- indium gallium oxide (amorphous, 3 In per 1 Ga), O atom (bonded to 3 In; 3.39 Å from the defect) at interstitial H (charge -1; as a hydroxyl; nearest metals In at 2.6 Å, In at 2.6 Å, In at 2.9 Å, In at 3.2 Å and In at 3.5 Å): LAK on r2SCAN geometries (remark: such values missed their lab check; a learned potential made the glass; metals trap two of the electrons, and in HSE06 such forms are almost never as stable as charge +1) quadrupole coupling C_Q of ¹⁷O 6.36 MHz
- indium zinc oxide (amorphous, 2 In per 1 Zn), O atom (bonded to 1 In and 3 Zn at 1.96 to 2.12 Å) (the lower in coupling of 2 such), non-defective cell, melt-quench realization 7: r2SCAN (remark: such values missed their lab check; a learned potential made the glass) quadrupole coupling C_Q of ¹⁷O -3.18 MHz, field-gradient asymmetry η 0.18
- amorphous 2:1:2 indium-gallium-zinc oxide, O atom (neighbours Zn at 1.86 Å (which has 4 O), Zn at 1.92 Å (4 O), In at 1.99 Å (4 O); 2.61 Å from the defect) at interstitial H (charge -1; as H on metal; nearest metals Zn at 1.7 Å, Zn at 1.8 Å, In at 3.0 Å, Ga at 3.0 Å and In at 3.2 Å): LAK on r2SCAN geometries (remark: such values missed their lab check; a learned potential made the glass; usually not the lowest form at this charge) quadrupole coupling C_Q of ¹⁷O 5.48 MHz, field-gradient asymmetry η 0.47
- gallium zinc oxide (amorphous, 1 Ga per 2 Zn), O atom (bonded to 1 Ga and 2 Zn; 2.99 Å from the defect) at an O vacancy (charge +2; the missing O was bonded to 1 Ga and 2 Zn; nearest metals Zn at 2.4 Å, Ga at 2.4 Å, Zn at 3.0 Å, Zn at 3.2 Å and Zn at 3.5 Å): LAK on r2SCAN geometries (remark: such values missed their lab check; a learned potential made the glass) quadrupole coupling C_Q of ¹⁷O 5.35 MHz
- amorphous 5:1:3 indium-gallium-zinc oxide, O atom (bonded to 2 In, 1 Ga and 1 Zn; 3.40 Å from the defect) at interstitial H (charge +1; as a hydroxyl; nearest metals Zn at 2.4 Å, Zn at 2.5 Å, Zn at 2.5 Å, In at 2.6 Å and In at 2.7 Å): r2SCAN (remark: such values missed their lab check; a learned potential made the glass; the structure isn't a minimum in HSE06; includes a lasting rearrangement of the glass) quadrupole coupling C_Q of ¹⁷O 2.69 MHz, field-gradient asymmetry η 0.82
- gallium zinc oxide (amorphous, 5 Ga per 1 Zn), O atom (bonded to 2 Ga and 1 Zn at 1.84 to 2.07 Å), non-defective cell, melt-quench realization 7: HSE06 on r2SCAN geometries (remark: such values missed their lab check; a learned potential made the glass) quadrupole coupling C_Q of ¹⁷O -5.29 MHz
- indium gallium oxide (amorphous, 1 In per 5 Ga), O atom (bonded to 1 In and 2 Ga; 3.04 Å from the defect) at interstitial H (charge +1; as a hydroxyl; nearest metals Ga at 2.4 Å, Ga at 2.5 Å, Ga at 2.7 Å, Ga at 2.7 Å and In at 3.5 Å): LAK on r2SCAN geometries (remark: such values missed their lab check; a learned potential made the glass; includes a lasting rearrangement of the glass) quadrupole coupling C_Q of ¹⁷O 4.01 MHz
- amorphous 1:4:1 indium-gallium-zinc oxide, O atom (bonded to 1 In and 2 Ga; 2.44 Å from the defect) at interstitial H (charge -1; as a hydroxyl; nearest metals Ga at 2.3 Å, Ga at 2.5 Å, Ga at 2.5 Å, Ga at 2.6 Å and Ga at 2.7 Å): r2SCAN (remark: such values missed their lab check; a learned potential made the glass; it may ionize in a larger cell; metals trap two of the electrons, and in HSE06 such forms are almost never as stable as charge +1) quadrupole coupling C_Q of ¹⁷O 5.05 MHz, field-gradient asymmetry η 0.44